Simulation summary

- Nb5TiC6 (No. 12), neutral C vacancy (V_C): r2SCAN with the RPA's correction energy of a vacancy of C with the RPA's correction 0.35 eV
- V2TaC (No. 63), neutral C vacancy (Vac_C): r2SCAN with the RPA's correction energy of a vacancy of C with the RPA's correction 3.52 eV
- Hf2ZrC3 (P-3m1), neutral C vacancy: r2SCAN with the RPA's correction energy of a vacancy of C with the RPA's correction 1.30 eV
- CoScC2 (No. 129), neutral C vacancy (V_C): r2SCAN with the RPA's correction energy of a vacancy of C with the RPA's correction 0.56 eV
- Nb2C (No. 164), neutral C vacancy (V_C): r2SCAN with the RPA's correction energy of a vacancy of C with the RPA's correction 3.22 eV